First-principles data

According to r²SCAN, the (100) surface of CaBiS2Cl (C2/m) (6.6 Å film) has a surface energy σ of 0.42 J m⁻².

According to MACE-MPA-0 (machine-learned potential), a neutral gallium-site vacancy (site 4 of 4) in As1 Ga4 In1 Sb4 (Cm) (relative to the pure elements, supercell of 30 atoms) has a formation energy of 1.36 eV.

At the optB86b-vdW level, the neutral argon interstitial in Ge1 Si1 Ti2 Zr2 (P4mm) (relative to the pure elements, supercell of 24 atoms) (remark: doubtful: it includes the strain energy of another functional's geometry) shows a formation energy of 6.87 eV.

According to GAM, the (100) surface of Sr4PbS5 (I4/mmm) (6.3 Å film) (remark: doubtful: the gap is so narrow that the bands may be crossed or inverted) has a calculated E_g^dir of 0.532 eV.

At the vdW-DF3-opt1 level, the (11-20) surface of Sc4InC2S (P-6m2) (8.4 Å film) (remark: doubtful: it includes the strain energy of another functional's geometry) shows a surface energy σ of 1.72 J m⁻².

At the GGA-PBEsol level, Hf substituting for Ti in TiNb6Ga (Amm2) (1 in 4) shows an energy of substitution of 0.18 eV.

According to DFT-LDA, the (001) surface of AgSn2Bi (Cmcm) (17.1 Å film) has a vacuum work function of 4.31 eV.

At the HSE level, a neutral aluminum interstitial in Al1 Li1 O6 Si2 (C222) (40-site supercell) shows a maximum host-atom displacement Δr_max of 1.715 Å.